Simulation summary

HSE06 ΔSCF on r2SCAN+rVV10 geometries predicts that an O atom (in ClMoO2; bonded to Mo; one of 2 alike) of the adsorbed product of the step Si-H* + MoO2Cl2 → Si-MoO2Cl* + HCl on silicon (100) surface in the 2×1 reconstruction with one hydrogen atom bonded to each dimer atom (coverage 0.85 per nm²) (remark: its lab check passed, but had no case like this; the product may have lower forms; less sure, as electrons probably drifted into a level that the hole pulls down) has a BE(O 1s) relative to E$_{vac}$ of the surface prior to adsorption (single-line experimental calibration) of 535.22 eV.

r2SCAN-D4//ωB97X-D3(BJ) gives dissociative electron ionisation of an isolated AgCl(N$_{2}$) molecule giving neutral Ag(N$_{2}$), Cl⁺ and 2 outgoing electrons (remark: not checked against measurements; a ligand is only loosely held, with no true bond) a 0 K thermochemical threshold energy of 16.88 eV.

harmonic transition-state theory on rev-vdW-DF2 gives the reaction Ru(C2H5)(CO)2* → Ru(CO)2* + C2H5* on Ru(10-11) (remark: this method missed its lab check on barriers; the barrier may be far too high, as the path may not begin at the reactant's lowest pose) a log10 of the forward rate coefficient in s⁻¹ at 200 °C of 8.1, a log10 of the forward rate coefficient in s⁻¹ at 300 °C of 9.1, a log10 of the forward rate coefficient in s⁻¹ at 400 °C of 9.8 and a log10 of the backward rate constant in site⁻¹ s⁻¹ at 300 °C and unit coverages of 6.5.

r2SCAN predicts that a Ga atom (bonded to 4 O at 1.82 to 1.90 Å) (the lower in coupling of 2 such) in amorphous phase of In-Ga-Zn-O with 1:3:2 cation stoichiometry (defect-free, quenched sample 1) (remark: such values missed their lab check; a learned potential made the glass) has a ⁷¹Ga NMR quadrupolar coupling parameter C_Q of -15.8 MHz and an electric field gradient asymmetry parameter of 0.52.

rev-vdW-DF2 gives a subsurface H interstitial in IrAl(110) (Al/Ir termination) (2.0 H atoms/nm², most stable site up to 2.15 Å deep) a largest atomic displacement in the host lattice of 0.28 Å and an E$_{strain}$(host) of 0.32 eV.

ωB97M-V//ωB97X-D3(BJ) gives the gas-phase dissociation ZrF2Cl2⁺ → ZrFCl2⁺ + F (remark: not checked against measurements) a dissociation energy D_0 of 3.06 eV.

r2SCAN gives Tl-substituted InGaZnO$_{4}$ (R3m, 11.1% of the In sublattice, 1.4×10²¹ cm⁻³) (crystal with Ga and Zn in separate layers, periodic array of neutral dopants, at the undoped r2SCAN lattice) (remark: not checked against measurements) a direction-averaged linear strain of the lattice at zero stress of 0.175 %, a c-axis lattice strain upon cell relaxation of 0.066 %, a basal-plane strain upon cell relaxation of 0.229 %, a linear lattice dilation per unit dopant density of 1.28 Å3 and a computed band gap change due to dopant-induced lattice strain alone of -0.017 eV.

r2SCAN + Landauer transport gives the Al-terminated θ-CuAl2(110) / 2 atomic planes of rock-salt TiN(001) / Al-terminated θ-CuAl2(110) junction (listed from the bottom up, matched at 5:12:5 surface cells, strained by up to 2.8%, each crystal's close-packed rows turned from the last one's by 16° then 16°) (remark: this method missed its lab check on sharp joins of pure metals; an idealized interface; may not be converged) an areal resistance of 2.86 fΩ m², a mean electron reflection probability of 71.9 % and an area-normalised Landauer conductance, G/A of 0.2510 ×10¹⁵ S/m².